When a calcium-on-aluminum substitution in wurtzite aluminum nitride (using elemental reference phases for the atomic chemical potentials) is calculated with r2SCAN with HSE06 band edges (remark: not converged with the cell's size; not checked against measurements), the formation energy with the Fermi level at midgap is 3.08 eV and the energetically most favorable charge state, Fermi level halfway between VBM and CBM is -1 e.
When the reaction O-H* + Hf(NMe2)4 → O-Hf(NMe2)3* + HNMe2 (Hf(NMe2)4 = tetrakis(dimethylamido)hafnium) at a full inhibitor layer of acetylacetone (enol) (bound by Hacac + OH* → C5H7O2* + H2O; 2.0 per nm²), less one molecule per cell, on amorphous TiO$_{2}$ film surface with an areal OH density of 4.1/nm² (at a gas pressure of 10 Pa, in a 1.46 nm² simulation cell) is calculated with transition-state theory on rev-vdW-DF2//r2SCAN+rVV10 (remark: not checked against measurements; one patch of a glass that a learned potential made; with estimated vibrations), the log10 of the net turnover frequency in s⁻¹ at 150 °C, neglecting competing reactions is 2.8, the log10 of the net turnover frequency in s⁻¹ at 250 °C, neglecting competing reactions is 0.9 and the log10 of the net turnover frequency in s⁻¹ at 350 °C, neglecting competing reactions is -0.3.
We ran PBE0-D3(BJ) on r2SCAN+rVV10 geometries on one Xe atom in amorphous SiO2 of low density (at one cell's lowest site, centred 3.59 Å from the nearest atom of the undisturbed glass, closest contact Xe to O 3.61 Å) (remark: not checked against measurements; the glass is a bond-switching model) and found that its solution energy (relative to the free gas, negative if bound) is -0.44 eV.
We ran transition-state theory on optB88-vdW//r2SCAN+rVV10 (no better than guessing on published processes) on the initial uptake of bis(tert-butylimido)bis(dimethylamido)molybdenum after the inhibitor (dimethylamino)trimethylsilane (100 Pa; a layer with a one-molecule gap in each cell wherever it stays) on pristine Mo(110) compared with an amorphous Si$_{3}$N$_{4}$ surface carrying 4.3 NH$_{2}$ and 4.3 NH groups per nm² (partial pressure of the precursor: 10 Pa) (remark: r2SCAN+rVV10 missed its lab check on sticking probabilities; first steps on ideal surfaces, not a film's selectivity; one patch of a glass that a learned potential made; the slab has a lower form; this approach missed its lab check on selectivity; uptake on Mo(110) may be too high) and found that its log10 of the Mo(110)/Si$_{3}$N$_{4}$ uptake rate ratio at 150 °C is 2.8, its log10 of the Mo(110)/Si$_{3}$N$_{4}$ uptake rate ratio at 250 °C is 4.0 and its log10 of the Mo(110)/Si$_{3}$N$_{4}$ uptake rate ratio at 350 °C is 4.8.
We ran RPBE//r2SCAN+rVV10 on the reaction Al* + 3 F* + 2 HNMe2(g) → Al vacancy + AlF(NMe2)2(g) + 2 HF(g) at a top Al atom (originally bonded to 3 F and 3 O) on F-terminated α-Al$_{2}$O$_{3}$(0001) (10.2 F/nm²) (rebuilt surface, 1.37 nm² simulation cell) (remark: r2SCAN+rVV10 missed its lab check on which materials etch; the starting site has a lower form; the surface has many rebuilt forms, and lower ones may exist) and found that its energy of the overall reaction per atom removed is 4.95 eV.
When the polar Pca2₁ phase of Hf$_{0.5}$Zr$_{0.5}$O$_{2}$ with 3.12 cat.% Ba and compensating vacancies on 1.56% of O sites (0 GPa, Zr$_{16}$Hf$_{15}$BaO$_{63}$ quasirandom supercell, single configuration) is calculated with r2SCAN+rVV10 (remark: not checked against measurements), the cell length a is 5.272 angstrom, the unit-cell parameter b is 5.043 angstrom and the lattice constant c is 5.091 angstrom.
When the recoil ejection of GeH2 from the surface of Si0.5Ge0.5(100)-(2×1), with one H on each dimer atom, then modified (added HF: 1.6 per nm²) (kick along the outward normal to the group GeH2 as a whole, which has 1 Ge-Ge and 1 Ge-Si bonds to the surface and whose Ge lies 1.34 Å below the highest atom, 1.22 nm² cell at 0 K) is calculated with r²SCAN (remark: on a coarse k-mesh that may miss the band edges), the calculated VBM–CBM gap of the slab before the recoil kick is 1.76 eV.
We ran PBE0-D3(BJ) on gaseous [Sn(NMe2)2]2 and found that its shortest centre–ligand Sn–N bond length is 2.055 angstrom, its longest Sn-N bond length, centre to ligand is 2.286 angstrom, its intrinsic atomic orbital (IAO) charge of the central Sn atom is 0.68 e, its atoms-in-molecules (AIM) charge of the central Sn atom is 1.15 e and its separation of the two central atoms is 3.414 angstrom.
When an O atom (bonded to 4 In at 2.08 to 2.23 Å) in amorphous In-Ga mixed oxide with a molar In-to-Ga ratio of 3:1 (quenched structure 3, no defects) is calculated with r2SCAN with semicore states (remark: such values missed their lab check; a learned potential made the glass), the ¹⁷O quadrupolar coupling constant C_Q is -2.30 MHz.
We ran r²SCAN on wz-AlN with a cation-site La concentration of 8.33% ((0001) thin film under +1% biaxial strain, one quasirandom Al$_{44}$La$_{4}$N$_{48}$ supercell, monodomain state) (remark: not checked against measurements) and found that its piezoelectric coefficient e$_{33}$ is 1.65 C/m², its piezoelectric coefficient e$_{31}$ is -0.51 C/m², its piezoelectric coefficient e$_{15}$ is -0.35 C/m² and its effective piezoelectric stress coefficient e$_{31}$,f of a clamped film is -1.05 C/m².
We ran HSE06 (relaxed in HSE06) on fluorine substituting for oxygen in amorphous Ga$_{2}$O$_{3}$ (4-fold O site, pre-defect Ga–O distances 1.86/1.94/2.05/2.08 Å) (remark: a learned potential made the glass; not checked against measurements; one site in one model; the ion has left its site, so it's more like an interstitial near a neutral vacancy; a lower form of another sort isn't counted) and found that its transition level (1+/1−) below E$_{c}$ is 0.04 eV.
We ran transition-state theory on rev-vdW-DF2//r2SCAN+rVV10 on the reaction N-H* + HfCl4 → N-HfCl3* + HCl at a full inhibitor layer of methanesulfonic acid (bound by MeSO3H + NH2* → CH3SO3* + NH3; 3.4 per nm²), less one molecule per cell, on amorphous Si$_{3}$N$_{4}$ with 4.3×10¹⁴ cm⁻² NH$_{2}$ and 4.3×10¹⁴ cm⁻² NH (at a gas pressure of 10 Pa, in a 1.16 nm² simulation cell) (remark: not checked against measurements; an unconfirmed saddle; its edge-sharing tetrahedra may be unusually reactive; one patch of a glass that a learned potential made; the slab has a lower form; with estimated vibrations) and found that its log10 of the net turnover frequency in s⁻¹ at 150 °C, neglecting competing reactions is -3.2, its log10 of the net turnover frequency in s⁻¹ at 250 °C, neglecting competing reactions is -2.8 and its log10 of the net turnover frequency in s⁻¹ at 350 °C, neglecting competing reactions is -2.5.
When the complex of MoCl$_{3}$ with SiH$_{3}$Cl produced in the gas-phase abstraction reaction between MoCl$_{4}$ and SiH$_{3}$ (quartet state) is calculated with ωB97X-D3(BJ), the Mo-Cl bond length (bond that breaks during the reaction) is 2.94 angstrom, the Mayer bond order (MBO) of the Mo–Cl bond cleaved during the reaction is 0.20, the d(Si–Cl) for the bond formed by the reaction is 2.08 angstrom and the silicon-chlorine bond order from Mayer analysis for the bond that the reaction forms is 1.01.
When the elementary step CH$_{3}$NH* → CH$_{3}$* + NH* on the Mo/N termination of β-Mo$_{2}$N(001) is calculated with rev-vdW-DF2, the d$_{TS}$(C-N), breaking bond is 1.98 angstrom, the rigid-slab imaginary frequency at the first-order saddle point, given as a positive number is 649 1/cm, the net charge on the adsorbate at the saddle point (Bader partitioning) is -0.74 e and the ZPE correction to E$_{a}$,fwd is -0.14 eV.
When an O atom (bonded to 1 Ga and 2 Zn; 3.14 Å from the defect) at interstitial H (charge -1; as H on metal; nearest metals Zn at 1.7 Å, In at 2.0 Å, In at 2.8 Å, In at 3.0 Å and Zn at 3.1 Å) in amorphous InGaZnO_x (In/Ga/Zn molar ratio 5/1/6) is calculated with r²SCAN (remark: such values missed their lab check; a learned potential made the glass; usually not the lowest form at this charge), the ¹⁷O quadrupolar coupling constant C_Q is 3.99 MHz and the quadrupolar asymmetry is 0.60.
We ran ωB97X-D3(BJ) on gaseous Mo(C2H4)(CO)⁺ (sextet, cation of: carbonyl(ethylene)molybdenum) (remark: a ground state's spin is unsure) and found that its shortest central atom–ligand distance d(Mo–C) is 2.219 angstrom, its longest centre–ligand distance r$_{max}$(Mo–C) is 2.506 angstrom and its C-Mo-C2H4 angle is 180 degrees.